Computed values

* monoclinic hafnium oxide, complex of Ba incorporated on the Hf sublattice and Ba incorporated on the Hf sublattice, charge -1, spin 1/2, about C1 symmetry, nucleus: Hf with 7 O at 2.07 to 2.32 Å, 3.79 Å from the atom with the most spin: PBEsol on HSE06 geometries (remark: this charge is never the stable one; the isotropic part lacks core polarization) isotropic ¹⁷⁷Hf hyperfine coupling a 9.29 MHz, axial ¹⁷⁷Hf hyperfine coupling b (A∥ = a + 2b) 4.42 MHz
* bare cubic TaN(100), distorted, surface N atom (bonded to 5 Ta, and to Si of the adsorbate; 0.6 Å below the adsorbate-free surface's top heavy atom) beside intact adsorbed Si2H6, coverage 0.65 per nm²: RPBE ΔSCF on r2SCAN+rVV10 geometries (remark: its lab check passed, but had no case like this; the thin slab distorts; the surface is metastable, as it has a lower form; the slab is probably too thin, so it may be 0.4 eV off; at best metastable, as a reacted form is lower) core-level N 1s binding energy (from the Fermi level, calibrated to one measured line) 397.92 eV, core-level N 1s binding-energy shift (relative to the substrate's own line) -0.53 eV
* fluorinated (010)-oriented beta-phase Ga2O3, fluorine areal density 11.6×10¹⁴ cm⁻², ligand transfer F* + CH3COCl → Cl* + CH3COF, which hands Cl to a top Ga atom (originally bonded to 3 F and 2 O), 1.37 nm^2 surface supercell: rev-vdW-DF2//r2SCAN+rVV10 (remark: not checked against measurements; the surface is metastable, as it has a lower form) adsorption energy before reaction (negative if bound) -0.97 eV
* amorphous mixed oxide of indium, gallium and zinc in the atomic proportions 3:1:1, In atom (neighbours O at 2.10, 2.11, 2.14 and 2.20 Å; H at 1.83 Å; nearest metal In at 3.18 Å; 1.83 Å from the defect) at an O vacancy holding one H (charge +1; as H on metal; the missing O was bonded to 3 In and 1 Zn; nearest metals In at 2.1 Å, In at 2.2 Å, Zn at 2.2 Å, In at 2.4 Å and Ga at 2.9 Å): r2SCAN meta-GGA (remark: not checked against measurements; a learned potential made the glass; without the cell's charged background, about 0.2 eV higher per unit of positive charge; with the core hole its sign may differ) initial-state In 1s binding-energy shift (relative to its element's mean in the defect-free film) 0.32 eV, initial-state In 1s binding-energy shift (relative to the same atom without the defect) 0.10 eV
* C (space group Fd-3m), N on C's site next to a vacancy of C, net spin 0 μB at charge +1 and 1 μB at charge 0: HISS (remark: may be a broken-symmetry spin state; such barriers missed their lab check, and real ones can be far lower) Marcus capture barrier (hole capture at charge 0) 0.78 eV
* RhAl (space group Pm-3m), Co on Rh's site at the antiphase boundary on (110), with a shift of 1/2[1-11], after sliding sideways from the ideal structure: r2SCAN meta-GGA (remark: not checked against measurements) segregation energy (on the site nearest the fault plane, negative if bound) 0.110 eV, segregation energy (on the lowest site near the fault, negative if bound) 0.101 eV
* a 4-atom Rh cluster on α-cristobalite SiO2(101) with 4.9 NH2 per nm², lowest form found, unreacted with the surface: HSE06+D3(BJ)//r2SCAN+rVV10 (remark: the same calculation in r2SCAN+rVV10 missed its lab check; may include a change of the surface itself; rests on an intact structure that is metastable against reacting with the surface; the program warned about an electronic state; the surface is metastable, as it has a lower form) binding energy per atom against isolated adatoms (positive if bound) 0.45 eV, binding energy per atom against free atoms (positive if bound) 2.45 eV, energy to split into adsorbed clusters of 2 and 2 atoms 0.18 eV
* a single Sb adatom on Zr(0001): RPBE (remark: not checked against measurements; the program warned about an electronic state; the slab's magnetism may be an artefact) adsorption energy from the free atom (negative if bound) -3.930 eV
* amorphous In-Ga-Zn oxide (In:Ga:Zn = 2:1:1), In atom (bonded to 6 O; 3.75 Å from the defect) at an O vacancy with one H 3.4 Å away (charge -1; as H on metal; the missing O was bonded to 3 In and 1 Zn; the metals nearest to the vacant site are Ga at 1.6 Å, In at 1.7 Å, In at 2.4 Å, Zn at 3.0 Å and In at 3.6 Å): HSE06 on r2SCAN geometries (remark: such values missed their lab check, which had only other elements; a learned potential made the glass; metals trap two of the electrons, and in HSE06 such forms are almost never as stable as charge +1; the sign means little, as η is near 1) quadrupole coupling C_Q of ¹¹⁵In 148 MHz
* chd adsorbed on Ru(0001) precovered with 7.9 CO per nm², 1.02 nm² cell, chd: 1,3-cyclohexadiene: rev-vdW-DF2 (remark: this method missed its lab check on clean surfaces) adsorption energy (negative if bound) -1.83 eV, change in adsorption energy from the clean surface (positive if weaker) 0.64 eV
* Si/Ti-terminated (131) surface of C54-type TiSi2 containing one Sn-on-Ti point defect 0.6 Å deep, shortest axis a, longest axis c, tin relaxes out of the lattice site: RPBE on rescaled rev-vdW-DF2 geometries (remark: the same calculation in rev-vdW-DF2 missed its lab check on pure metals) substitution energy (Sn taken from solid α-Sn, Ti returned to solid Ti) 2.39 eV, segregation energy (from the like site 4.6 Å deep, negative if this site is favored) -1.68 eV
* amorphous In-Ga-Zn oxide (In:Ga:Zn = 3:2:1), O atom (bonded to 2 Ga and 1 Zn; 3.88 Å from the defect) at an O vacancy with one H 2.9 Å away (charge -1; as H on metal; the missing O was bonded to 1 In, 1 Ga and 2 Zn; the metals nearest to the vacant site are Ga at 1.7 Å, In at 1.9 Å, Zn at 2.2 Å, Zn at 2.3 Å and In at 3.6 Å): LAK on r2SCAN geometries (remark: such values missed their lab check; a learned potential made the glass; it may ionize in a larger cell; metals trap two of the electrons, and in HSE06 such forms are almost never as stable as charge +1) quadrupole coupling C_Q of ¹⁷O 4.74 MHz
* H elimination from Mo(N(CH3)2)4* to Mo(CH3NCH2)(N(CH3)2)3* + H* on the CH3-covered (5.7 per nm²) (110) face of molybdenum, cell cross-section 1.75 nm^2: r2SCAN+rVV10//rev-vdW-DF2 (remark: the same calculation in rev-vdW-DF2 missed its lab check on clean surfaces' barriers) activation barrier from the adsorbed reactant 0.28 eV, energy of the transition state less that on the clean surface, both relative to the gas 3.44 eV
* amorphous In-Zn-O with In:Zn = 1:5, O atom (neighbours Zn at 1.90 Å (which has 4 O), Zn at 1.92 Å (4 O), Zn at 2.00 Å (3 O), Zn at 2.00 Å (4 O); 2.61 Å from the defect) at an O vacancy (charge 0; the missing O was bonded to 4 Zn; nearest metals Zn at 1.6 Å, Zn at 1.7 Å, Zn at 1.8 Å, Zn at 2.5 Å and In at 3.0 Å), smeared by 1 eV, energy axis anchored to the peak position measured for ZnO: r2SCAN with half a core hole (remark: not checked against measurements; a learned potential made the glass; it may ionize in a larger cell) peak cross-section of the O K-edge absorption (1st of 3 peaks) 0.82 Mb, peak cross-section of the O K-edge absorption (2nd of 3 peaks) 1.25 Mb, peak cross-section of the O K-edge absorption (3rd of 3 peaks) 0.45 Mb
* gas-phase protolysis Ir(acac)(CO)2 + (CH3)3CNH2 → Ir((CH3)3CNH)(CO)2 + Hacac, Hacac: acetylacetone (enol), acac: acetylacetonate: collision-limit rate theory on ωB97M-V//ωB97X-D3(BJ) (remark: this method missed its lab check on rates; no saddle was found, and the real rate may be far lower) log10 of an upper bound on the reaction probability per collision (100 °C, high-pressure limit) -17.0, log10 of an upper bound on the reaction probability per collision (200 °C, high-pressure limit) -13.2, log10 of an upper bound on the reaction probability per collision (300 °C, high-pressure limit) -10.8, log10 of an upper bound on the reaction probability per collision (400 °C, high-pressure limit) -9.1
* the reaction SiH2I2* → SiHI2* + H* on Ni/Si-terminated NiSi(111) precovered with 7.8 Ni per nm², 1.16 nm² cell: RPBE//rev-vdW-DF2 (remark: the path may rise further; only an estimate, as no saddle converged; further bonds break past the saddle; the top lies below the separated reactants or products) energy of the transition state relative to the gas-phase reactant -2.42 eV
* rock salt Al0.67Sc0.33N with C on 2.08% of the anion sites and O on 2.08% of the anion sites, unstressed, disorder represented by a single Al32Sc16CN46O quasirandom cell: r2SCAN+rVV10 effective coordination number of Al 5.8, mean bond length of Al 2.068 Å, effective coordination number of Sc 5.9, mean bond length of Sc 2.163 Å, effective coordination number of N 5.8, mean bond length of N 2.094 Å
* bare Si0.5Ge0.5(100), with buckled dimers (p(2×2)), recoil ejection of Si from the surface, kick along the outward normal to the Si atom, which has 3 Si-Ge and 1 Si-Si bonds to the surface and lies 1.55 Å below the highest atom, 1.22 nm² cell at 0 K: HSE06 on r2SCAN geometries (remark: not checked against measurements) frozen-atom removal energy (to take neutral Si far away with every atom frozen) 7.60 eV
* aluminum vacancy (V_Al) in the vicinity of the Al2O3/Al0.25Ga0.75N(0001) interface, Al0.25Ga0.75N (000-1) N-face against Al2O3, interface 2, 4.1 Å into Al0.25Ga0.75N, site bonded to 4 N: HSE06 hybrid DFT (remark: one site in one model) net spin moment (charge state -3) 0.00 μB, shortest distance across the vacancy, N-N (charge state -3) 3.48 Å
* amorphous Ga-Zn oxide (Ga:Zn = 1:5), O atom (neighbours Zn at 1.93 Å (which has 3 O), Zn at 1.97 Å (4 O), Zn at 2.01 Å (4 O), Zn at 2.02 Å (4 O); 2.79 Å from the defect) at an O vacancy (charge 0; the missing O was bonded to 5 Zn; nearest metals Zn at 1.9 Å, Zn at 2.0 Å, Zn at 2.1 Å, Zn at 2.4 Å and Zn at 2.6 Å): r2SCAN meta-GGA (remark: not checked against measurements; a learned potential made the glass; with the core hole its sign may differ) initial-state O 1s binding-energy shift (relative to its element's mean in the defect-free film) 0.17 eV, initial-state O 1s binding-energy shift (relative to the same atom without the defect) 0.29 eV
* wurtzite GaN (space group P63mc), Sn on Ga's site next to a vacancy of Ga, charge +1, spin 3/2, about Cs symmetry, nucleus: Ga with 4 N at 1.93 to 1.95 Å, 3.91 Å from the atom with the most spin: r2SCAN on HSE06 geometries (remark: the ground state is unsure) quadrupole coupling eQVzz/h of ⁶⁹Ga 11.9 MHz, net spin on the atom (in its Voronoi cell) -0.004 electrons
* chlorinated α-Al2O3(0001), with 5.1 terminal Cl and 5.1 bridging OH per nm², C atom (in C4H13N2Si; bonded to 3 H and N; C-N 1.50 Å; one of 2 alike) of the adsorbed product of the step O-H* + SiH(NMe2)3 → O-SiH(NMe2)2* + HNMe2, coverage 0.73 per nm²: r2SCAN on r2SCAN+rVV10 geometries (remark: the product may have lower forms) Bader charge of C (ground state) 0.25 e, Bader charge of C (with the core hole, counting its charge) -0.82 e, adsorbate's gain of Bader electrons with the core hole (which overstates the charge transfer) 0.14, range of the initial-state C 1s shifts over the like atoms (highest less lowest) 0.07 eV
* zinc blende ZnSe, Cu incorporated on the Zn sublattice, charge -1, atom: Se with 1 Cu at 2.41 Å and 3 Zn at 2.42 Å, 2.4 Å from the defect: HSE06 ΔSCF on r2SCAN geometries (remark: such values missed their lab check, which had only other elements) core-level Se 3d binding-energy shift (relative to the perfect crystal) -0.65 eV
* free-standing (001) slab of monoclinic (P21/c) ZrO2 with 6 cation layers, 2×1 in-plane supercell, bare slab, 2 Gd replacing Zr plus 1 O vacancy in a 54 Å² cell, dopants in the topmost cation layer: one-shot HSE06 on r2SCAN+rVV10 orbitals and geometries (remark: the same calculation in r2SCAN+rVV10 missed its lab check; includes the doped film's leaving its phase with the dopants in the middle) segregation energy from the film's middle (negative if favorable) -0.224 eV per Gd
* InP (space group F-43m), (111) surface, 20.5 Å slab, with a stepped cut in a cell of 8.35 × 8.35 Å at 60°, on one of the slab's two faces, for the P atom 0.13 Å below the outermost atom: r2SCAN meta-GGA (remark: may depend on the slab's thickness) Bader charge -1.00 e, shortest P-In distance 2.593 Å
* W(110)/m-HfO2(010)/W(110) (+5.6 O/nm²), W atom (bonded to 2 O at 1.96 to 2.19 Å and 8 W at 2.71 to 3.31 Å; bonded to the added O; in the electrode's outer plane) at interstitial O (1.3 Å outside the electrode's outer plane) in a stack: PBEsol ΔSCF on r2SCAN geometries (remark: atoms' shifts narrowly missed their lab check; one small model of the interface) core-level W 4f7/2 binding energy (from the Fermi level, calibrated to one measured line) 31.72 eV, core-level W 4f binding-energy shift (relative to the mean line inside the electrode without the defect) 0.58 eV, initial-state part of the W 4f shift (relative to the mean line inside the electrode without the defect) 0.71 eV, final-state (screening) part of the W 4f shift (relative to the mean line inside the electrode without the defect) -0.13 eV
* gas-phase protolysis Hf(N(CH3)2)3Cp + HI → Hf(N(CH3)2)3I + CpH: ωB97X-D3(BJ) Hf-C distance (reacting bond in the first reactant) 2.51 Å, Hf-C Mayer bond order (reacting bond in the first reactant) 1.60, Hirshfeld charge on the Hf in the first reactant 0.63 e, H-I distance (reacting bond in the second reactant) 1.61 Å, H-I Mayer bond order (reacting bond in the second reactant) 0.99
* Hf-O bond of Hf(OH)3-OTi(OH)3 (model cluster of doped or mixed HfO2) cleaved in water by H3PO4, microsolvated by 3 extra waters, 1 mol/L etchant, metal binds the entering ligand first: ωB97M-V/SMD//B3LYP-D4 (remark: this method missed its lab check; includes the metal's uptake of water; the metal may hold too few waters; forms with a further bridge, which can be much lower, were left out) Gibbs energy of the first transition state relative to the separated reactants (Hf-O forms, 25 °C) -47.0 kJ/mol, Gibbs energy of the second transition state relative to the separated reactants (H transfer, 25 °C) -67.4 kJ/mol, Gibbs energy of the second intermediate relative to the separated reactants (with the bond whole and a new group other than water on the metal, 25 °C) -97.4 kJ/mol, Gibbs energy of the third transition state relative to the separated reactants (Hf-O breaks, 25 °C) -39.2 kJ/mol
* Y at the coincidence interface of Cu(111) with Ru(0001), substituting on the most open Cu site, one solute atom per 0.72 nm², matched at 13:12 surface cells, rotated by 16.1°, Ru strained by -2.7% and -2.7%: r2SCAN meta-GGA (remark: not checked against measurements; an idealized interface, with no sites tried inside the Ru) segregation energy from a substitutional site in bulk Cu (negative if bound) -0.87 eV
* wurtzite aluminum nitride, complex of a missing N atom and Zr incorporated on the Al sublattice, charge 0, spin 1, about Cs symmetry, nucleus: Al with 4 N at 1.88 to 1.90 Å, 3.31 Å from the atom with the most spin, mean of 2 alike: HSE06 hybrid DFT net spin on the atom (in its Voronoi cell) 0.003 electrons, net s spin on the atom (in its PAW sphere) 0.001 electrons, net p spin on the atom (in its PAW sphere) 0.001 electrons
* low-density amorphous structure of InGaZnO4 at 5.24 grams per cubic centimetre, H atom (neighbours Ga at 1.64 Å (which has 3 O), Ga at 1.84 Å (3 O); nearest O at 2.65 and 2.74 Å) at an O vacancy holding one H (charge 0; as H on metal; the missing O was bonded to 2 Ga and 1 Zn; nearest metals Ga at 1.8 Å, Ga at 1.8 Å, In at 3.0 Å, Zn at 3.1 Å and Zn at 4.0 Å): LAK on r2SCAN geometries (remark: not checked against measurements; a learned potential made the glass; this form is never the stable one in HSE06) isotropic ¹H hyperfine coupling 30.3 MHz, principal ¹H hyperfine value (smallest in size) 27.4 MHz, principal ¹H hyperfine value (middle in size) 28.7 MHz, principal ¹H hyperfine value (largest in size) 34.8 MHz
* amorphous mixed oxide of indium, gallium and zinc in the atomic proportions 2:1:3, O atom (bonded to 1 In, 1 Ga and 2 Zn; 2.90 Å from the defect) at an O vacancy holding one H (charge -1; as H on metal; the missing O was bonded to 3 In and 1 Zn; nearest metals In at 2.0 Å, Zn at 2.4 Å, In at 2.4 Å, In at 2.5 Å and Zn at 2.9 Å): HSE06 on r2SCAN geometries (remark: such values missed their lab check; a learned potential made the glass; metals trap two of the electrons, and in HSE06 such forms are almost never as stable as charge +1; includes a lasting rearrangement of the glass) quadrupole coupling C_Q of ¹⁷O -2.12 MHz